Ba3GaO4F (I4/mcm) by HSE -> average volume per atom 17.0 Å³/atom
CrW3C2N2 (P3m1) by rSCAN -> average DOS within approximately ±0.2 eV of the Fermi level 0.335 states/eV per atom
Pb2SnHf3O9 (Cmmm) by GGA-PBEsol -> average volume per atom 13.8 Å³/atom
Ga2CS (I-42d) by r²SCAN (remark: doubtful) -> bulk modulus K 115 GPa